First-principles data

compound, symmetry, case, functional, remark, result, measured
cubic Ga3O4, Fd-3m, +0.8% strain applied along the [001] axis, r2SCAN meta-GGA, -, density of states N(E) averaged over approximately EF ± 0.4 eV 0.203 states/eV per atom; E_strain 0.301 meV/atom; σ_uniaxial (tensile > 0) 1.109 GPa, -
TiMo3Ge8, Pm, -, MS2, -, density of states N(E) averaged over approximately EF ± 0.4 eV 0.356 states/eV per atom, -
monoclinic NbVWS8, Cm, -, r2SCAN meta-GGA, -, density of states N(E) averaged over approximately EF ± 0.4 eV 0.236 states/eV per atom, -
monoclinic Co3NiSi8, C2/m, (001) in-plane biaxial strain of -1%, DFT (PBEsol), -, density of states N(E) averaged over approximately EF ± 0.4 eV 0.261 states/eV per atom; E_strain 2.393 meV/atom; average in-plane stress (tensile positive) -2.967 GPa, -
Co8Si3Ge, Pm, -, DFT (PBEsol), "doubtful: the average over energy may be far from the value at the Fermi level itself, and can even change the other way", density of states N(E) averaged over approximately EF ± 0.4 eV 1.000 states/eV per atom, -
YHfCo11, Imm2, -, DFT (PBEsol), -, density of states N(E) averaged over approximately EF ± 0.4 eV 1.224 states/eV per atom; spin polarization near the Fermi level -55.11 %; maximum local spin moment 1.619 μ_B, -
tetragonal MnFePtNi9, P4mm, -, DFT (PBEsol), -, density of states N(E) averaged over approximately EF ± 0.4 eV 1.139 states/eV per atom; spin polarization near the Fermi level -34.51 %; maximum local spin moment 3.207 μ_B, -
orthorhombic ZrSi5Ge6, Pmm2, -, DFT (PBEsol), -, density of states N(E) averaged over approximately EF ± 0.4 eV 0.178 states/eV per atom, -
trigonal HfNbAlC, P-3m1, "ordering with P-3m1 symmetry, 0% of pairs unlike", AM05, -, density of states N(E) averaged over approximately EF ± 0.4 eV 0.352 states/eV per atom, -
TaNb2N3, Pmn21, "+1.6% biaxial strain in the (001) plane, other dimensions held", r2SCAN meta-GGA, -, density of states N(E) averaged over approximately EF ± 0.4 eV 0.075 states/eV per atom; E_strain 14.39 meV/atom; average in-plane stress (tensile positive) 12.93 GPa, -
NbW3Te8, Pmm2, -, rev-vdW-DF2, -, density of states N(E) averaged over approximately EF ± 0.4 eV 0.392 states/eV per atom, -
orthorhombic Hf2ZrNbO8, Pmm2, -, PW91, doubtful, density of states N(E) averaged over approximately EF ± 0.4 eV 0.258 states/eV per atom, -
tetragonal Mn2FePd9, P4/mmm, same cell size and shape as Mn2FeNi9, WC, -, density of states N(E) averaged over approximately EF ± 0.4 eV 0.764 states/eV per atom; spin polarization near the Fermi level 13.90 %; maximum local spin moment 3.269 μ_B, -
Bi7AsSe4, P3m1, -, WC, -, density of states N(E) averaged over approximately EF ± 0.4 eV 0.383 states/eV per atom, -
monoclinic ordered Hf0.375Ti0.625N, P2/m, (001) in-plane biaxial strain of +3%, RPBE, -, density of states N(E) averaged over approximately EF ± 0.4 eV 0.417 states/eV per atom, -
monoclinic RhTa3O8, P2/m, -, DFT (PBEsol), "doubtful: the average over energy may be far from the value at the Fermi level itself, and can even change the other way", density of states N(E) averaged over approximately EF ± 0.4 eV 0.365 states/eV per atom, -
PtAs2, P-3m1, -, PBE+D3(BJ), -, density of states N(E) averaged over approximately EF ± 0.4 eV 0.456 states/eV per atom, -
rhombohedral Li2AgGe, R-3m, 1.5 GPa, DFT (PBE), -, density of states N(E) averaged over approximately EF ± 0.4 eV 0.185 states/eV per atom, -
tetragonal Mg6AuAg, P4/mmm, "ordering with P4/mmm symmetry, 33% of pairs unlike", PBE+D4, -, density of states N(E) averaged over approximately EF ± 0.4 eV 0.306 states/eV per atom, -
monoclinic AuCu3Sn4, C2, (001) in-plane biaxial strain of +0.5%, DFT-LDA, -, density of states N(E) averaged over approximately EF ± 0.4 eV 0.318 states/eV per atom; E_strain 0.490 meV/atom; average in-plane stress (tensile positive) 0.757 GPa, -
orthorhombic V2HfMoS8, Cmmm, -, DFT (PBEsol), -, density of states N(E) averaged over approximately EF ± 0.4 eV 0.684 states/eV per atom; spin polarization near the Fermi level 8.48 %; maximum local spin moment 0.513 μ_B, -
trigonal MnZn5O6, P3m1, -, DFT-LDA, -, density of states N(E) averaged over approximately EF ± 0.4 eV 0.059 states/eV per atom; spin polarization near the Fermi level 62.80 %; maximum local spin moment 4.430 μ_B, -
orthorhombic TiMoN2, Pmma, -, r2SCAN meta-GGA, -, density of states N(E) averaged over approximately EF ± 0.4 eV 0.340 states/eV per atom, -
In2PI, P3m1, -, DFT-LDA, -, density of states N(E) averaged over approximately EF ± 0.4 eV 0.213 states/eV per atom, -
cubic FeSb3, Im-3, -, DFT (PBE), -, density of states N(E) averaged over approximately EF ± 0.4 eV 0.688 states/eV per atom; spin polarization near the Fermi level -70.05 %; maximum local spin moment 1.056 μ_B, -
tetragonal Sr4MgTi3O10, I-4m2, -, TPSS, -, density of states N(E) averaged over approximately EF ± 0.4 eV 0.290 states/eV per atom, -
rhombohedral Sb, R-3m, initial space group P21/m, DFT-LDA, doubtful, density of states N(E) averaged over approximately EF ± 0.4 eV 0.425 states/eV per atom, -
orthorhombic ordered Hf0.5Zr0.5H2, Imma, -, r2SCAN meta-GGA, "doubtful: the cells may differ in a second way, such as a distortion that only some of them made, so their differences needn't come from the stated change", density of states N(E) averaged over approximately EF ± 0.4 eV 0.200 states/eV per atom; relative energy vs. R-3m ordering -6.554 meV/atom, -
tetragonal Sb2TaReO8, I-4, -, r2SCAN meta-GGA, -, density of states N(E) averaged over approximately EF ± 0.4 eV 0.190 states/eV per atom; spin polarization near the Fermi level 52.68 %; maximum local spin moment 0.115 μ_B, -
Ir11Ni, P-6m2, at 2 GPa, DFT (PBE), -, density of states N(E) averaged over approximately EF ± 0.4 eV 1.286 states/eV per atom, -
B2 MnZn, Pm-3m, -, r2SCAN meta-GGA, -, density of states N(E) averaged over approximately EF ± 0.4 eV 0.397 states/eV per atom; maximum local spin moment 3.829 μ_B, "Mn0.50Zn0.50 (alloy, β1, CsCl type, Pm-3m): ordered moment 3.4 μB (for Mn, canted, total Mn moment, neutron diffraction)"
trigonal Ni5Cu3Al4, P3m1, 10 GPa, DFT (PBEsol), -, density of states N(E) averaged over approximately EF ± 0.4 eV 0.462 states/eV per atom, -